Simulation summary

## ordered Ga<sub>0.75</sub>Al<sub>0.25</sub>As<sub>0.25</sub>Sb<sub>0.75</sub> (space group R3m)
GGA-PBEsol results
lattice constant a: 4.251 Å
lattice constant c: 41.58 Å
density: 5.178 g/cm³
mean distance to the nearest neighbour: 2.573 Å
shortest distance from Ga to its first shell of neighbours: 2.468 Å
longest distance from Ga to its first shell of neighbours: 2.638 Å

## LaGaSe3 (space group R-3c)
GGA-PBE results
lattice constant a: 7.364 Å
lattice constant c: 15.99 Å
density: 5.911 g/cm³
mean distance to the nearest neighbour: 2.680 Å
shortest distance from Ga to another atom: 2.605 Å

## trigonal tellurium (space group P3<sub>1</sub>21)
PBE+D3(BJ) results
lattice constant a: 4.315 Å
lattice constant c: 5.973 Å
density: 6.601 g/cm³
mean distance to the nearest neighbour: 2.914 Å
shortest distance from Te to another atom: 2.914 Å
expt.: a = 4.46, c = 5.95 Å (trigonal), density = 6.24 g/cm³ (hexagonal-rhombohedral, 293 K)

## Ag<sub>3</sub>Cu<sub>3</sub>Sn<sub>2</sub> (space group Pmm2), biaxially strained by -2% in the (001) plane
GGA-PBEsol results
lattice constant a: 4.400 Å
lattice constant b: 5.685 Å
lattice constant c: 5.114 Å
density: 9.757 g/cm³
mean distance to the nearest neighbour: 2.717 Å
shortest distance from Ag to its first shell of neighbours: 2.715 Å

## CdHgBeTe3 (space group P3m1), +0.75% uniaxial strain along [1-100]
GGA-PBE results
lattice constant a: 4.475 Å
lattice constant c: 11.02 Å
density: 6.157 g/cm³
mean distance to the nearest neighbour: 2.656 Å
shortest distance from Te to its first shell of neighbours: 2.423 Å
longest distance from Te to its first shell of neighbours: 2.838 Å

## InGa3Sb4 (space group Amm2), at 1 GPa
r²SCAN results
lattice constant a: 4.385 Å
lattice constant b: 8.775 Å
lattice constant c: 12.40 Å
density: 5.643 g/cm³
mean distance to the nearest neighbour: 2.661 Å
shortest distance from In to its first shell of neighbours: 2.757 Å

## Sb<sub>2</sub>Te<sub>3</sub> (antimony tritelluride), 2D form
GGA-PBEsol results
lattice constant a: 4.236 Å
mean distance to the nearest neighbour: 3.013 Å
height between the outermost atoms: 7.344 Å
shortest distance from Sb to its first shell of neighbours: 2.981 Å
longest distance from Sb to its first shell of neighbours: 3.139 Å

## ordered In<sub>0.5</sub>Al<sub>0.5</sub>Sb (space group P3m1), biaxially strained by -0.5% in the (0001) plane
GGA-PBEsol results
lattice constant a: 4.449 Å
lattice constant c: 21.95 Å
density: 5.101 g/cm³
mean distance to the nearest neighbour: 2.701 Å
shortest distance from Al to its first shell of neighbours: 2.652 Å
longest distance from Al to its first shell of neighbours: 2.701 Å

## KLi<sub>2</sub>AuO<sub>2</sub> (space group I4mm), uniaxial strain ε = +1% along [110]
GGA-PBE results
lattice constant a: 3.949 Å
lattice constant c: 11.57 Å
density: 5.191 g/cm³
mean distance to the nearest neighbour: 2.125 Å
shortest distance from O to its first shell of neighbours: 2.018 Å
longest distance from O to its first shell of neighbours: 2.307 Å

## LiMg<sub>2</sub> (space group P6<sub>3</sub>/mmc), uniaxial strain ε = -1% along [0001]
GGA-PBE results
lattice constant a: 3.155 Å
lattice constant c: 14.97 Å
density: 1.429 g/cm³
mean distance to the nearest neighbour: 3.043 Å
shortest distance from Li to its first shell of neighbours: 3.043 Å
longest distance from Li to its first shell of neighbours: 3.155 Å

## α-manganese(II) telluride (space group P6<sub>3</sub>/mmc), biaxially strained by -1% in the (0001) plane
GGA-PBE results
lattice constant a: 4.046 Å
lattice constant c: 6.460 Å
density: 6.619 g/cm³
mean distance to the nearest neighbour: 2.840 Å
shortest distance from Mn to its first shell of neighbours: 2.840 Å
longest distance from Mn to its first shell of neighbours: 3.230 Å
expt.: unstrained MnTe (NiAs type, P63/mmc): a = 4.132, c = 6.712 Å; unstrained MnTe (hexagonal, P63/mmc): density = 6 g/cm³ (298 K)

## TiWRu<sub>3</sub>Ni<sub>3</sub> (space group Pmm2), biaxially strained by +1.5% in the (100) plane
GGA-PBE results
lattice constant a: 3.626 Å
lattice constant b: 3.814 Å
lattice constant c: 7.691 Å
density: 11.10 g/cm³
mean distance to the nearest neighbour: 2.616 Å
shortest distance from Ti to its first shell of neighbours: 2.631 Å

## HfTa<sub>3</sub>O<sub>8</sub> (space group Pmmm)
GGA-PBEsol results
lattice constant a: 2.973 Å
lattice constant b: 6.895 Å
lattice constant c: 6.962 Å
density: 9.881 g/cm³
mean distance to the nearest neighbour: 2.021 Å
shortest distance from O to its first shell of neighbours: 2.001 Å

## Ba<sub>2</sub>CrMnO<sub>6</sub> (space group P-3m1), biaxially strained by +1% in the (0001) plane
GGA-PBE results
lattice constant a: 5.854 Å
lattice constant c: 4.755 Å
density: 5.620 g/cm³
mean distance to the nearest neighbour: 2.127 Å
shortest distance from Ba to its first shell of neighbours: 2.932 Å
longest distance from Ba to its first shell of neighbours: 3.048 Å

## YNbO<sub>4</sub> (yttrium niobate) (space group I-4m2), uniaxial strain ε = -1% along [110]
GGA-PBEsol results
lattice constant a: 3.984 Å
lattice constant c: 10.97 Å
density: 4.690 g/cm³
mean distance to the nearest neighbour: 2.006 Å
shortest distance from Y to its first shell of neighbours: 2.141 Å
longest distance from Y to its first shell of neighbours: 2.141 Å
expt.: unstrained YNbO4 (β-fergusonite, C2/c): density = 5.57 g/cm³ (calculated from cell)

## SnSSe (space group Cc)
PBE+D3(BJ) results
lattice constant a: 7.915 Å
lattice constant b: 7.941 Å
lattice constant c: 6.591 Å
density: 4.517 g/cm³
mean distance to the nearest neighbour: 2.473 Å
β of the conventional cell: 125.4 °